optB88-vdW//rev-vdW-DF2 predicts that the reaction dmap* + HI* → Hdmap* + I* on Cu(111) (Hdmap: 1-dimethylamino-2-propanol, dmap: 1-dimethylamino-2-propoxide) (remark: not checked against measurements) has an energy of reaction with all species adsorbed separately of -1.27 eV.
RPBE predicts that hexagonal NbSi₂ (P6₂22, hexagonal) (C40 structure, (112̄0)[0001] shear, all other stress components relaxed) has a shear stress (true) at 20.3% applied shear strain of 21.0 GPa.